DFT results

| Crystal | Symmetry | Method | Cell volume per atom [Å^3/atom] |
|---|---|---|---|
| MgHg2Zn3S6 | Cm | r2SCAN+rVV10 | 21.8 |